DFT results

- beta-gallium oxide [C2/m, monoclinic], defect pair of a beryllium-on-gallium substitution and a chlorine-on-oxygen substitution, ground-state configuration in each charge state: r2SCAN meta-GGA (remark: the spin is unsure; one charge would lose its carrier to a band; not checked against measurements) (+1/+2) CTL above the VBM -0.85 eV, d(E<sub>T</sub> − E<sub>V</sub>)/dp, +2/+1 level 0 meV/GPa, d[E<sub>C</sub> − ε(+2/+1)]/dP 45 meV/GPa